At the rev-vdW-DF2 level, CH2CHCHCH2* on Ru(10-11) shows a minimum adsorbate–surface C–Ru distance of 2.10 Å, a minimum adsorbate–surface H–Ru distance of 1.95 Å, an intra-adsorbate C–H bond length of 1.15 Å and a longest intra-adsorbate C-C bond length of 1.46 Å.